hexagonal graphite (carbon), -1% (0001) biaxial strain
functional: r2SCAN+rVV10
strain-induced change in total energy: 7.810 meV per atom
mean in-plane stress σ∥ (positive = tensile): -13.66 GPa